DFT results

r2SCAN on r2SCAN+rVV10 geometries predicts that an O atom (in OH; bonded to H, and to Ti of the surface) of the adsorbed product of the step H2O → OH* + H* (H2O dissociates at a bond to H) on clean rutile TiO2(110) surface (coverage 0.87 per nm²) (remark: the product may have lower forms) has a Bader charge of O (ground state) of -1.17 e, a Bader charge of O (with the core hole, counting its charge) of -0.74 e and an adsorbate's gain of Bader electrons with the core hole (which overstates the charge transfer) of 0.39.
r²SCAN predicts that a zirconium substitutional on lanthanum complexed with the oxygen self-interstitial in A-type lanthanum oxide (charge -1, atom: O with 1 Zr at 1.94 Å, 1 O at 2.42 Å and 3 La at 2.53 Å, part of the defect) has a Bader charge of O (ground state) of -1.31 e.
r2SCAN on r2SCAN+rVV10 geometries predicts that an O atom (in H5O3Si2; bonded to 2 O) of the adsorbed product of the step O-SiH2(SiH3)* + O3 → O-SiH(SiH3)(OOOH)* (earlier: Si3H8 binds at O-H and loses SiH3 as SiH4) on α-cristobalite SiO2(101) with 4.9 single silanols per nm² (coverage 0.61 per nm²) (remark: the product may have lower forms) has a Bader charge of O (ground state) of -0.03 e.
r²SCAN gives a lanthanum substitutional on hafnium complexed with a tungsten substitutional on hafnium in monoclinic hafnium oxide [P21/c] (charge +1, atom: O with 1 W at 1.86 Å, 1 Hf at 2.23 Å and 1 La at 2.48 Å, 1.9 Å from the defect) a Bader charge of O (ground state) of -1.13 e and a change in the Bader charge of O (from the perfect crystal) of 0.16 e.
r2SCAN on r2SCAN+rVV10 geometries predicts that an O atom (in C6H15O3Ti; bonded to H and Ti; accepting an H bond from O, donating an H bond to O) of the adsorbed product of the step O-Ti(OiPr)3* + H2O → O-Ti(OH)(OiPr)2* + iPrOH (earlier: Ti(OiPr)4 binds at O-H and loses OiPr as iPrOH) on am-Ta2O5 with a surface OH concentration of 4.7 per nm² (coverage 0.79 per nm²) (remark: one small patch, and a learned potential made the glass; the surface is metastable, as it has a lower form; the product may have lower forms) has a Bader charge of O (ground state) of -1.21 e, a Bader charge of O (with the core hole, counting its charge) of -0.85 e and an adsorbate's gain of Bader electrons with the core hole (which overstates the charge transfer) of 0.20.